First-principles data

Crystal	Symmetry	Method	Wavenumber of the lowest-lying optical phonon at the Brillouin zone centre (negative if imaginary) [cm^-1]
CdMg3Se2STe	Cm	PET-OMAD-S (machine-learned potential)	46.59